{"formula": "rhombohedral Al2Ga3P2Sb3", "sg": "No. 160", "case": "[11-20]–[1-100] shear strain: +6.75%", "xc": "HISS", "computed smallest direct gap [eV]": 0.819, "energy relative to the unstrained cell [meV/atom]": 17.33, "shear stress [GPa]": 3.350}
{"formula": "trigonal Nb4CSb2P", "sg": "No. 164", "xc": "PET-OMat-S (machine-learned potential)", "shear modulus (Hill average) [GPa]": 63.19, "Young's modulus (Hill average) [GPa]": 166.0, "elastic constant C11 [GPa]": 200.1, "elastic constant C12 [GPa]": 93.78, "elastic constant C13 [GPa]": 134.1, "elastic constant C33 [GPa]": 231.2}
{"formula": "rhombohedral AuCs3SeS", "sg": "No. 161", "xc": "DFT-PBEsol", "volume [Å³/atom]": 40.7}
{"formula": "tetragonal Sc4YLa3Sb4", "sg": "No. 107", "case": "[001]–[100] shear strain: +3.6%", "xc": "PET-MAD-S 1.6 (machine-learned potential)", "lowest optical phonon at the zone centre (negative if imaginary) [cm⁻¹]": 68.79}